According to r2SCAN, a Mn(Ni) center in intermetallic Mo2RuNi (P4/mmm, tetragonal) (1 in 8) has a lattice constant a of 3.792 Å, a lattice constant c of 3.843 Å, a mean distance from the doped site to its 12 nearest neighbours of 2.725 Å and a change in volume per atom of 0.797 %.